DFT results

With LAK on r2SCAN geometries, we obtain for an H atom (neighbours In at 1.95 Å (which has 5 O), In at 1.98 Å (5 O); nearest O at 2.59 and 2.63 Å) at an O vacancy holding one H (charge +1; as H on metal; the missing O was bonded to 3 In and 1 Zn; nearest metals In at 2.0 Å, In at 2.1 Å, Zn at 2.5 Å, In at 2.6 Å and Zn at 3.2 Å) in a-In–Ga–Zn–O with cation ratio In:Ga:Zn = 2:1:3 (remark: such values missed their lab check, which had only other elements; a learned potential made the glass) a quadrupole coupling C_Q of ²H of 0.058 MHz and a field-gradient asymmetry η of 0.07.
With r2SCAN, we obtain for an H atom (neighbours In at 1.85 Å (which has 4 O), In at 2.12 Å (5 O), In at 2.25 Å (5 O); nearest O at 2.56 and 2.58 Å) at an O vacancy holding two H (charge 0; as two H on metals; the missing O was bonded to 3 In; nearest metals In at 2.0 Å, In at 2.1 Å, In at 2.2 Å, In at 3.3 Å and Zn at 3.3 Å) in amorphous In-Zn oxide (In:Zn = 5:1) (remark: such values missed their lab check, which had only other elements; a learned potential made the glass) a quadrupole coupling C_Q of ²H of 0.052 MHz and a field-gradient asymmetry η of 0.38.
Calculations on an H atom (neighbours Zn at 1.66 Å (which has 3 O), In at 2.01 Å (3 O); nearest O at 2.53 and 2.56 Å) at an O vacancy holding one H (charge -1; as H on metal; the missing O was bonded to 1 In and 3 Zn; nearest metals In at 1.5 Å, Zn at 1.8 Å, Zn at 1.9 Å, Zn at 2.2 Å and In at 3.3 Å) in amorphous In-Zn-O with In:Zn = 1:3 with r2SCAN (remark: such values missed their lab check, which had only other elements; a learned potential made the glass; it may ionize in a larger cell; metals trap two of the electrons, and in HSE06 such forms are almost never as stable as charge +1) yield a quadrupole coupling C_Q of ²H of 0.053 MHz and a field-gradient asymmetry η of 0.26.
Calculations on an H atom (neighbours In at 1.82 Å (which has 4 O), Ga at 1.85 Å (4 O); nearest O at 2.43 and 2.45 Å) at interstitial H (charge -1; as H on metal; nearest metals In at 1.8 Å, Ga at 1.9 Å, In at 2.5 Å, Zn at 2.6 Å and In at 3.2 Å) in a-In–Ga–Zn–O with cation ratio In:Ga:Zn = 2:3:1 with HSE06 on r2SCAN geometries (remark: such values missed their lab check, which had only other elements; a learned potential made the glass; usually not the lowest form at this charge) yield a quadrupole coupling C_Q of ²H of 0.058 MHz and a field-gradient asymmetry η of 0.44.
Calculations on an H atom (neighbours In at 1.78 Å (which has 5 O), Zn at 1.86 Å (4 O); nearest O at 2.67 and 2.82 Å) at an O vacancy holding one H (charge -1; as H on metal; the missing O was bonded to 1 In, 1 Ga and 1 Zn; nearest metals Zn at 1.7 Å, In at 2.0 Å, Ga at 2.6 Å, Ga at 3.4 Å and Ga at 3.6 Å) in amorphous InGaZnO4 (cooled at 3 K/ps) with LAK on r2SCAN geometries (remark: such values missed their lab check, which had only other elements; a learned potential made the glass; metals trap two of the electrons, and in HSE06 such forms are almost never as stable as charge +1) yield a quadrupole coupling C_Q of ²H of 0.065 MHz and a field-gradient asymmetry η of 0.19.
Calculations on an H atom (of a hydroxyl; nearest O at 0.971 and 2.31 Å; its O has Ga at 1.92 Å (which has 5 O), In at 2.10 Å (5 O)) at interstitial H (charge +1; as a hydroxyl; nearest metals Ga at 2.4 Å, In at 2.6 Å, Ga at 3.1 Å, Ga at 3.2 Å and In at 3.2 Å) in amorphous In-Ga oxide (In:Ga = 1:2) with r2SCAN (remark: such values missed their lab check, which had only other elements; a learned potential made the glass; includes a lasting rearrangement of the glass) yield a quadrupole coupling C_Q of ²H of 0.277 MHz and a field-gradient asymmetry η of 0.11.
With r2SCAN, we obtain for an H atom (neighbours Ga at 1.69 Å (which has 4 O), Zn at 1.74 Å (4 O); nearest O at 2.44 and 2.53 Å) at an O vacancy holding two H (charge 0; as two H on metals; the missing O was bonded to 3 Ga; nearest metals Ga at 1.8 Å, Ga at 2.1 Å, Ga at 2.2 Å, Ga at 3.1 Å and Zn at 3.4 Å) in amorphous Ga-Zn-O with Ga:Zn = 5:1 (remark: such values missed their lab check, which had only other elements; a learned potential made the glass) a quadrupole coupling C_Q of ²H of 0.046 MHz and a field-gradient asymmetry η of 0.82.
Calculations on an H atom (neighbours Ga at 1.52 Å (which has 3 O); nearest O at 2.15 and 2.50 Å) at an O vacancy with one H 2.2 Å away (charge -1; as H on metal; the missing O was bonded to 2 In and 2 Ga; the metals nearest to the vacant site are In at 1.5 Å, Zn at 1.7 Å, In at 2.3 Å, Ga at 2.8 Å and Ga at 3.7 Å) in a-In–Ga–Zn–O with cation ratio In:Ga:Zn = 4:2:3 with HSE06 on r2SCAN geometries (remark: such values missed their lab check, which had only other elements; a learned potential made the glass; metals trap two of the electrons, and in HSE06 such forms are almost never as stable as charge +1) yield a quadrupole coupling C_Q of ²H of 0.087 MHz and a field-gradient asymmetry η of 0.00.
Calculations on an H atom (neighbours Ga at 1.64 Å (which has 3 O), Zn at 1.72 Å (3 O); nearest O at 2.56 and 2.75 Å) at an O vacancy holding one H (charge +1; as H on metal; the missing O was bonded to 1 Ga and 3 Zn; nearest metals Ga at 1.7 Å, Zn at 2.0 Å, Zn at 2.3 Å, Zn at 2.4 Å and Zn at 3.4 Å) in amorphous Ga-Zn oxide (Ga:Zn = 1:5) with r2SCAN (remark: such values missed their lab check, which had only other elements; a learned potential made the glass) yield a quadrupole coupling C_Q of ²H of 0.066 MHz and a field-gradient asymmetry η of 0.46.
Calculations on an H atom (of a hydroxyl; nearest O at 0.967 and 2.48 Å; its O has Zn at 1.99 Å (which has 5 O), Zn at 2.03 Å (4 O), Zn at 2.15 Å (5 O)) at interstitial H (charge +1; as a hydroxyl; nearest metals Zn at 2.2 Å, Zn at 2.3 Å, Zn at 2.5 Å, Zn at 2.8 Å and Zn at 2.9 Å) in amorphous In-Zn-O with In:Zn = 1:5 with r2SCAN (remark: such values missed their lab check, which had only other elements; a learned potential made the glass) yield a quadrupole coupling C_Q of ²H of 0.306 MHz and a field-gradient asymmetry η of 0.02.
Calculations on an H atom (neighbours Ga at 1.71 Å (which has 4 O), Ga at 1.74 Å (4 O); nearest O at 2.27 and 2.34 Å) at an O vacancy with one H 2.9 Å away (charge -1; as H on metal; the missing O was bonded to 4 Ga; the metals nearest to the vacant site are Ga at 1.4 Å, Ga at 1.5 Å, Ga at 2.4 Å, Ga at 3.5 Å and Ga at 3.8 Å) in amorphous In-Ga-O with In:Ga = 1:5 with r2SCAN (remark: such values missed their lab check, which had only other elements; a learned potential made the glass; metals trap two of the electrons, and in HSE06 such forms are almost never as stable as charge +1) yield a quadrupole coupling C_Q of ²H of 0.047 MHz and a field-gradient asymmetry η of 0.88.
Calculations on an H atom (neighbours In at 1.92 Å (which has 6 O), In at 1.93 Å (5 O); nearest O at 2.41 and 2.60 Å) at an O vacancy with one H 3.8 Å away (charge -1; as H on metal; the missing O was bonded to 3 In; the metals nearest to the vacant site are In at 1.8 Å, In at 1.9 Å, In at 2.2 Å, In at 3.5 Å and In at 3.5 Å) in In2O3 with an amorphous structure with r2SCAN (remark: such values missed their lab check, which had only other elements; a learned potential made the glass; it may ionize in a larger cell; metals trap two of the electrons, and in HSE06 such forms are almost never as stable as charge +1) yield a quadrupole coupling C_Q of ²H of 0.043 MHz and a field-gradient asymmetry η of 0.45.
Calculations on an H atom (neighbours In at 1.80 Å (which has 5 O), In at 1.93 Å (6 O); nearest O at 2.34 and 2.44 Å) at interstitial H (charge -1; as H on metal; nearest metals In at 1.8 Å, In at 1.9 Å, In at 2.9 Å, In at 3.2 Å and In at 3.3 Å) in amorphous In-Ga oxide (In:Ga = 3:1) with LAK on r2SCAN geometries (remark: such values missed their lab check, which had only other elements; a learned potential made the glass; usually not the lowest form at this charge) yield a quadrupole coupling C_Q of ²H of 0.085 MHz and a field-gradient asymmetry η of 0.02.
With HSE06 on r2SCAN geometries, we obtain for an H atom (neighbours Zn at 1.68 Å (which has 4 O), Ga at 1.80 Å (5 O); nearest O at 2.51 and 2.53 Å) at interstitial H (charge -1; as H on metal; nearest metals Zn at 1.7 Å, Ga at 1.8 Å, Zn at 3.1 Å, Zn at 3.2 Å and Ga at 3.2 Å) in amorphous Ga-Zn-O with Ga:Zn = 1:1 (remark: such values missed their lab check, which had only other elements; a learned potential made the glass; usually not the lowest form at this charge) a quadrupole coupling C_Q of ²H of 0.047 MHz and a field-gradient asymmetry η of 0.66.
With HSE06 on r2SCAN geometries, we obtain for an H atom (neighbours Zn at 1.64 Å (which has 3 O), Ga at 1.69 Å (4 O); nearest O at 2.31 and 2.52 Å) at an O vacancy holding one H (charge +1; as H on metal; the missing O was bonded to 2 Ga and 1 Zn; nearest metals Ga at 1.6 Å, Zn at 1.9 Å, Ga at 2.1 Å, Zn at 3.4 Å and Zn at 3.7 Å) in amorphous Ga-Zn oxide (Ga:Zn = 2:1) (remark: such values missed their lab check, which had only other elements; a learned potential made the glass) a quadrupole coupling C_Q of ²H of 0.068 MHz and a field-gradient asymmetry η of 0.55.
Calculations on an H atom (of a hydroxyl; nearest O at 0.982 and 1.77 Å; its O has Ga at 2.01 Å (which has 5 O), In at 2.13 Å (5 O), In at 2.44 Å (6 O)) at interstitial H (charge -1; as a hydroxyl; nearest metals Ga at 2.3 Å, Ga at 2.5 Å, In at 2.6 Å, Ga at 2.6 Å and In at 2.9 Å) in amorphous In-Ga oxide (In:Ga = 1:1) with r2SCAN (remark: such values missed their lab check, which had only other elements; a learned potential made the glass; metals trap two of the electrons, and in HSE06 such forms are almost never as stable as charge +1; includes a lasting rearrangement of the glass) yield a quadrupole coupling C_Q of ²H of 0.229 MHz and a field-gradient asymmetry η of 0.06.
With LAK on r2SCAN geometries, we obtain for an H atom (of a hydroxyl; nearest O at 0.975 and 2.13 Å; its O has Zn at 1.99 Å (which has 4 O), Zn at 2.14 Å (5 O), In at 2.39 Å (6 O)) at interstitial H (charge -1; as a hydroxyl; nearest metals Zn at 2.4 Å, In at 2.5 Å, Zn at 2.6 Å, In at 2.7 Å and Zn at 2.7 Å) in amorphous In-Zn-O with In:Zn = 1:2 (remark: such values missed their lab check, which had only other elements; a learned potential made the glass; it may ionize in a larger cell; metals trap two of the electrons, and in HSE06 such forms are almost never as stable as charge +1) a quadrupole coupling C_Q of ²H of 0.269 MHz and a field-gradient asymmetry η of 0.04.
With LAK on r2SCAN geometries, we obtain for an H atom (neighbours Zn at 1.75 Å (which has 3 O), In at 1.83 Å (4 O); nearest O at 2.50 and 2.54 Å) at an O vacancy holding two H (charge 0; as two H on metals; the missing O was bonded to 4 In; nearest metals In at 2.1 Å, In at 2.2 Å, In at 2.4 Å, In at 2.6 Å and In at 3.8 Å) in a-In–Ga–Zn–O with cation ratio In:Ga:Zn = 3:1:1 (remark: such values missed their lab check, which had only other elements; a learned potential made the glass; the structure isn't a minimum in HSE06) a quadrupole coupling C_Q of ²H of 0.061 MHz and a field-gradient asymmetry η of 0.20.
With HSE06 on r2SCAN geometries, we obtain for an H atom (neighbours Ga at 1.55 Å (which has 5 O); nearest O at 2.29 and 2.46 Å) at interstitial H (charge -1; as H on metal; nearest metals Ga at 1.6 Å, Ga at 2.8 Å, Ga at 2.9 Å, Ga at 3.0 Å and Ga at 3.2 Å) in amorphous Ga2O3 (remark: such values missed their lab check, which had only other elements; a learned potential made the glass; usually not the lowest form at this charge) a quadrupole coupling C_Q of ²H of 0.075 MHz and a field-gradient asymmetry η of 0.08.
With LAK on r2SCAN geometries, we obtain for an H atom (neighbours Ga at 1.66 Å (which has 3 O), Zn at 1.76 Å (3 O); nearest O at 2.64 and 2.77 Å) at an O vacancy holding one H (charge +1; as H on metal; the missing O was bonded to 1 Ga and 2 Zn; nearest metals Ga at 1.7 Å, Zn at 1.9 Å, Zn at 3.3 Å, Zn at 3.3 Å and Ga at 3.3 Å) in amorphous Ga-Zn oxide (Ga:Zn = 1:2) (remark: such values missed their lab check, which had only other elements; a learned potential made the glass) a quadrupole coupling C_Q of ²H of 0.083 MHz and a field-gradient asymmetry η of 0.11.
Calculations on an H atom (neighbours Ga at 1.74 Å (which has 5 O), In at 1.90 Å (4 O); nearest O at 2.63 and 2.66 Å) at an O vacancy holding one H (charge -1; as H on metal; the missing O was bonded to 2 In and 1 Ga; nearest metals Ga at 1.8 Å, In at 2.0 Å, In at 2.4 Å, In at 3.4 Å and In at 3.5 Å) in amorphous In-Ga oxide (In:Ga = 2:1) with LAK on r2SCAN geometries (remark: such values missed their lab check, which had only other elements; a learned potential made the glass; it may ionize in a larger cell; metals trap two of the electrons, and in HSE06 such forms are almost never as stable as charge +1; includes a lasting rearrangement of the glass) yield a quadrupole coupling C_Q of ²H of 0.059 MHz and a field-gradient asymmetry η of 0.18.